Simulation summary

| crystal | symmetry | system | theory | remark | result | observed |
|---|---|---|---|---|---|---|
| hexagonal diamond silicon | - | - | PBE | - | isotropic aggregate VP 8.663 km/s; polycrystalline shear wave velocity 5.202 km/s; Debye temperature ΘD from the average sound velocity 626.8 K | Si (Fd-3m): longitudinal speed of sound 8430 m/s, transverse speed of sound 5.34 km/s; Si (cubic, Fd-3m): Debye temperature 645 K (single crystal) |
| TaNbWC3 | Imm2 | - | PET-OMat-S (machine-learned potential) | - | bulk modulus B 310 GPa | - |
| La2BiTiO6 | P4/mmm | under an applied pressure of 8 GPa | r2SCAN | doubtful | density of states within about 0.2 eV of the Fermi energy 0.457 states/eV per atom | - |
| HfNb2 | Fd-3m | - | r2SCAN | - | calculated bandgap energy 0.00 eV | - |
| SbBP2 | P3m1 | - | PBEsol | - | density of states within about 0.4 eV of the Fermi energy 0.274 states/eV per atom | - |
| Be3Zn3SSe5 | P3m1 | - | RPBE | - | average volume per atom 20.3 Å3/atom | - |
| AgGa2 | P4/mmm | - | PBE | - | lattice constant a 3.020 Å; lattice parameter c 6.215 Å; density ρ 7.247 g cm⁻³; average nearest-neighbor distance 2.635 Å | - |
| CdCr3Ni8O16 | P-4m2 | - | r2SCAN | - | max. atomic spin moment ms 2.110 Bohr magnetons | - |
| ReSSe | P-3m1 | - | optB88-vdW | - | frequency of the lowest Γ-point optical mode (negative values denote imaginary frequencies) 29.15 1/cm | - |
| NbTi3C2Si2 | Pmm2 | biaxial ε∥ = +1%, (010) plane | PBEsol | - | density of states within about 0.2 eV of the Fermi energy 0.686 states/eV per atom; strain-induced change in total energy 2.670 meV atom⁻¹; mean in-plane stress σ∥ (positive = tensile) 3.164 GPa | - |
| CdSnO2 | P4mm | - | r2SCAN+D3(BJ) | - | calculated smallest valence-to-conduction band gap at the same k-point 1.288 eV | - |
| Mo6MnSe8 | R-3 | - | optB88-vdW | - | max. atomic spin moment ms 4.076 Bohr magnetons | - |